DFT results

According to r2SCAN meta-GGA, substitutional Hf on the In site in IGZO [R3m, rhombohedral] (on 1 of 7 sublattice sites) has an a of 3.318 Å, a lattice parameter c of 25.84 Å, an avg. dopant–NN distance (6 neighbors) of 2.113 Å and a change in cell volume per atom of 0.744 %.